HSE06 run on C14H12N4O4 (space group P-1) finished: calculated band gap = 2.48 eV
HSE06 run on Cr₂TiSe₆ (space group C2/m) finished: calculated band gap = 0.00 eV
HSE06 run on SrEuHf2O6 (space group Cmmm) finished: calculated band gap = 2.27 eV
r2SCAN run on Zr₅AgSn₃ (space group P6₃/mcm) finished: calculated band gap = 0.00 eV